Calculations on ordered Nb0.125Ta0.875 (No. 123) with r2SCAN meta-GGA yield a DOS within ~0.2 eV of E_F of 1.312 states/eV per atom. With DFT (PBEsol), we obtain for Fe2Pd6V (No. 69) (uniaxially strained by -2% along [001]) (remark: doubtful) a DOS within ~0.2 eV of E_F of 0.788 states/eV per atom, a spin polarisation in the vicinity of the Fermi level of -45.67 %, a maximum local spin moment of 2.875 μ_B, a strain energy E_s of 2.311 meV atom⁻¹ and a uniaxial tensile stress (negative in compression) of -2.643 GPa. Calculations on Co2Ni3Pt3 (No. 6) with r²SCAN+rVV10 yield a DOS within ~0.2 eV of E_F of 0.827 states/eV per atom, a spin polarisation in the vicinity of the Fermi level of -70.07 % and a maximum local spin moment of 2.131 μ_B. Calculations on AlCoMg2 (No. 194) with HSE06 hybrid DFT yield a DOS within ~0.2 eV of E_F of 0.523 states/eV per atom. Calculations on AgAl2Pd6 (No. 69) with vdW-DF2 yield a DOS within ~0.2 eV of E_F of 0.327 states/eV per atom. With BEEF-vdW, we obtain for ordered Sc2Cd0.5Zn0.5Cu (No. 166) (-1.5% equibiaxial strain in (0001)) a DOS within ~0.2 eV of E_F of 0.953 states/eV per atom. With r2SCAN meta-GGA, we obtain for Ba2CuPd3Zn4 (No. 21) (uniaxially strained by +1% along [100]) a DOS within ~0.2 eV of E_F of 0.416 states/eV per atom, a strain energy E_s of 0.196 meV atom⁻¹ and a uniaxial tensile stress (negative in compression) of 0.358 GPa. Calculations on GaTi2Zn (No. 123) (+2.4% equibiaxial strain in (001)) with TM yield a DOS within ~0.2 eV of E_F of 0.852 states/eV per atom, an average electron speed at the Fermi level of 2.506 10⁵ m/s, a strain energy E_s of 4.238 meV atom⁻¹ and an average in-plane normal stress (+ tensile, − compressive) of 2.309 GPa. With DFT-LDA, we obtain for MnP-type MoAs (Pnma) (-1% biaxial strain in the (001) plane) a DOS within ~0.2 eV of E_F of 0.594 states/eV per atom. With LDA (VWN), we obtain for NbS2Se2Sn (No. 164) (+1% equibiaxial strain in (0001)) a DOS within ~0.2 eV of E_F of 0.398 states/eV per atom. Calculations on Hf4N3 (No. 12) with HSE06 hybrid DFT yield a DOS within ~0.2 eV of E_F of 0.295 states/eV per atom, a modulus of rigidity (Hill average) of 132.8 GPa, an E_Hill of 335.0 GPa, a Poisson's ratio (Hill) of 0.261, an aggregate compressional wave velocity V_P of 5.499 km/s and an aggregate shear-wave velocity V_S of 3.127 km/s. With DFT-LDA, we obtain for MnNb5 (No. 123) (+2% strain along the [100] axis, no transverse cell relaxation) a DOS within ~0.2 eV of E_F of 1.001 states/eV per atom. Calculations on Pt3SSe2Te3 (No. 156) with r²SCAN+rVV10 yield a DOS within ~0.2 eV of E_F of 0.269 states/eV per atom. With WC, we obtain for Mo2Ga2C (P63/mmc) (-0.8% uniaxial strain along [0001]) a DOS within ~0.2 eV of E_F of 0.425 states/eV per atom. With LDA+SOC, we obtain for U2Zr (No. 191) a DOS within ~0.2 eV of E_F of 2.070 states/eV per atom and an average electron speed at the Fermi level of 1.722 10⁵ m/s. Calculations on FePS4 (No. 12) with PBEsol+SOC yield a DOS within ~0.2 eV of E_F of 0.344 states/eV per atom, a maximum local spin moment of 0.998 μ_B and a largest magnitude of the atomic orbital moment μ_L of 0.043 μ_B.